the gas-phase dissociation Mg(tBu)2⁺ → Mg(tBu) + tBu⁺
functional: ωB97M-V//ωB97X-D3(BJ)
remark: not checked against measurements
energy of dissociation at 0 K: 1.73 eV

gas-phase dissociation ScEt3⁺ → ScEt2⁺ (rearranged) + C2H5
functional: ωB97M-V//ωB97X-D3(BJ)
remark: not checked against measurements
energy of dissociation at 0 K: 1.01 eV

the gas-phase dissociation WOCl4(thf)⁺ → WCl4(thf) + O⁺, thf: tetrahydrofuran
functional: ωB97M-V//ωB97X-D3(BJ)
remark: not checked against measurements
energy of dissociation at 0 K: 9.87 eV

gas-phase dissociation CoCp(CO)(thf)⁺ → CoCp(CO)⁺ + THF, thf: tetrahydrofuran
functional: ωB97M-V//ωB97X-D3(BJ)
remark: not checked against measurements; a ground state's spin is unsure
energy of dissociation at 0 K: 1.92 eV